VCo2Zn [P4/mmm, No. 123], sheared by +1.5% between the [110] and [001] axes | WC | density of states within about 0.2 eV of the Fermi level 1.251 states/eV per atom | mean Fermi velocity 1.591 10⁵ m/s